Calculated properties

- AZTS (Ag$_2$ZnSnS$_4$) (#6), (10-1) surface plane: r2SCAN+rVV10 surface energy γ 0.42 J/m²
- LaY$_2$W$_2$N$_7$ (510) surface (#36): DFT-r2SCAN surface energy γ 1.44 J/m²